MACE-MPA-0 (machine-learned potential) predicts that Y₂InGaO₆ (space group No. 187) ([112̄0]–[0001] shear strain: +1.2%) has a strain energy per atom of 0.527 meV per atom and a shear stress τ of 1.023 GPa.
GGA-PBE predicts that tungsten dinitride (space group No. 187) (uniaxially strained by +1% along [11̄00]) has a strain energy per atom of 1.432 meV per atom and an applied uniaxial stress (σ > 0 for tension) of 4.919 GPa.